First-principles data

Formula  Space group  Method  Remark  Mixing energy relative to CsAgF₃ and KAgF₃ in the I4/mcm structure [meV/atom]
CsK₃Ag₄F₁₂  P422  LAK  doubtful: it includes the strain energy of another functional's geometry  0.840